MgFeGe (Pnnm) was studied in r2SCAN, where its calculated band gap equals 0.00 eV.
Within r2SCAN+U, monoclinic Be$_4$MnO$_5$ (P2$_1$) is found to have a calculated band gap of 2.67 eV.
Ge4Te3S (R3m) was studied in HSE06, where its calculated band gap equals 0.26 eV.
Within HSE06, Ba5Bi3 (P63/mcm) is found to have a calculated band gap of 0.15 eV.